compound; symmetry; method; N(EF) [per eV per atom]
Zn2Ga4Sn; C2/m; DFT-r2SCAN; 0.30